{"compound": "ordered In0.5Al0.5P", "space_group": "P-4m2", "system": "substitutional chlorine impurity at the phosphorus site, μi = μi(pure element) for every species", "method": "r²SCAN with HSE06 band edges", "remark": "not checked against measurements", "defect formation energy with EF halfway between the VBM and CBM [eV]": 0.66, "equilibrium charge state for a mid-gap Fermi level [e]": 2}